Simulation summary

Within r2SCAN-D4/SMD//B3LYP-D4 with no outer waters, the aqueous conversion of [TiO(C7H3NO4)(H2O)3] (pentagonal bipyramidal, singlet, ligand bound by 2 carboxyl O and 1 ring N) to [Ti(C7H3NO4)(OH)2(H2O)] (octahedral, singlet, ligand bound by 2 carboxyl O and 1 ring N) (balanced by liquid water; ligand, in any protonation state: dipicolinate) (remark: not checked against measurements) is found to have a standard Gibbs energy change at 25 °C of -9.6 kJ/mol.

Within PBE0-D3(BJ)/SMD//B3LYP-D4 with no outer waters, the aqueous conversion of [La(H2PO4)(H2O)8]²⁺ (tricapped trigonal prismatic, singlet, ligand bound by 1 phosphoryl O, protonated at phosphoryl O ×2) to [La(H2PO4)(H2O)8]²⁺ (tricapped trigonal prismatic, singlet, ligand bound by 1 phosphoryl OH, protonated at coordinated phosphoryl O and phosphoryl O) (ligand, in any protonation state: phosphate) (remark: not checked against measurements) is found to have a standard Gibbs energy change at 25 °C of 13.0 kJ/mol.

the aqueous conversion of [CuBr(H2O)4]⁺ (square pyramidal, doublet) to [CuBr(H2O)5]⁺ (octahedral, doublet) (water in the balanced reaction taken as liquid) was studied in PBE0-D3(BJ)/SMD//B3LYP-D4 with no outer waters (remark: not checked against measurements), where its standard Gibbs energy change at 25 °C equals 7.8 kJ/mol.

the aqueous conversion of [In(C2H7NO)(OH)(H2O)3]²⁺ (distorted octahedral, singlet, ligand bound by 1 alcohol OH and 1 amine N, protonated at coordinated alcohol O) to [In(C2H7NO)(OH)(H2O)4]²⁺ (octahedral, singlet, ligand bound by 1 amine N, protonated at alcohol O) (balanced by liquid water; ligand, in any protonation state: ethanolamine) was studied in LC-ωPBE-D3(BJ)/SMD//B3LYP-D4 with no outer waters (remark: not checked against measurements), where its standard Gibbs energy change at 25 °C equals 19.6 kJ/mol.